DFT results

Q: What does HSEsol give for the (100) face of barium strontium cadmium arsenide BaSrCdAs2 in Cmc2_1, orthorhombic (slab thickness = 9.0 Å)?
A: The ionization potential is 3.93 eV.

Task: estimate the r2SCAN meta-GGA result for a neutral In vacancy in scandium titanium indium carbide ScTi2InC in P4/mmm, tetragonal (30-atom simulation cell, with respect to the elemental phases).
Answer: defect formation energy 4.14 eV

Q: What does HSE06 hybrid DFT give for ordered InTe0.5S0.5 in Ima2, orthorhombic?
A: The mean distance from S to its 2 nearest neighbours is 2.488 Å.

Task: estimate the DFT (PBEsol) result for an Ag-on-Rh substitution in rhodium platinum germanide RhPtGe2 in Pmn2_1, orthorhombic (1-in-8 replacement).
Answer: substitution energy 1.66 eV

Task: estimate the DFT (PBEsol) result for the (010) face of Ti2W intermetallic in P2_1/m, monoclinic (slab thickness = 11.2 Å).
Answer: work function 4.44 eV

Q: What does optB88-vdW give for the (110) face of Mo2RuCu intermetallic in P4mm, tetragonal (slab thickness = 4.5 Å)?
A: The calculated band gap is 0.00 eV.

Task: estimate the optB88-vdW result for the (110) face of Pd5Zn4Al intermetallic in P4/mmm, tetragonal (slab thickness = 6.6 Å).
Answer: work function 4.58 eV

Q: What does HISS give for the (100) AgPS surface in Pnma, orthorhombic (slab thickness = 5.9 Å)?
A: The ionization potential is 5.30 eV.

Task: estimate the r2SCAN+SOC result for a neutral Sr vacancy (next to 6 Cu, 1 Ga and 6 Sr) in Sr4Cu3Ga intermetallic in Pmm2, orthorhombic (32 atoms per supercell).
Answer: density of states within about 0.4 eV of the Fermi level 0.631 states/eV per atom

Task: estimate the optPBE-vdW result for a Cd-on-Cu substitution in barium lanthanum copper sulfide BaLaCuS3 in Pnma, orthorhombic (1-in-8 replacement) (remark: doubtful: it includes the strain energy of another functional's geometry).
Answer: substitution energy 1.21 eV

Task: estimate the HSE12 result for the (100) ordered In0.6Ga0.4Te surface in I4/mmm, tetragonal (slab thickness = 8.6 Å) (remark: doubtful).
Answer: density of states within about 0.2 eV of the Fermi level 0.231 states/eV per atom

Task: estimate the HSE06 hybrid DFT result for CaIr4Si2 in P42/mnm.
Answer: density of states within about 0.4 eV of the Fermi level 0.366 states/eV per atom

Q: What does r2SCAN meta-GGA give for a neutral Ag vacancy (site 3 of 3) in ordered BaAg2Sn0.5Ge1.5 in P-4m2, tetragonal (40-atom simulation cell, with respect to the elemental phases)?
A: The defect formation energy is 0.55 eV.

Task: estimate the HSE06 hybrid DFT result for a neutral Hf-on-Ca antisite (site 1 of 2) in Ca2HfZrSb4 in P2/m (32-atom cell, from the pure elements) (remark: doubtful: it includes the strain energy of another functional's geometry).
Answer: defect formation energy 1.71 eV

Task: estimate the SevenNet-l3i5 (machine-learned potential) result for AgSbO2 in P2_1/m, monoclinic.
Answer: volume 18.6 Å³ per atom

Task: estimate the DFT (PBEsol) result for MoCo5 in R-3c.
Answer: density of states within about 0.4 eV of the Fermi level 1.321 states/eV per atom, spin polarisation near the Fermi level -23.88 % and largest spin moment on one atom 1.057 μB